Computed values

When Ga migration by the interstitial mechanism in NbSi2 (space group P6222) is calculated with DFT (r2SCAN), the magnetic moment of Ga (at the transition state) is 0 μB, the relaxation volume (at the transition state) is 19.4 Å³, the shortest Ga-Si distance (at the transition state) is 2.27 Å and the shortest Ga-Nb distance (at the transition state) is 2.53 Å.
We ran DFT (r2SCAN) on interstitial Ga in Ti2N (space group P42/mnm) and found that its magnetic moment of Ga is 0 μB, its relaxation volume is 13.3 Å³, its shortest Ga-Ti distance is 2.30 Å and its shortest Ga-N distance is 2.68 Å.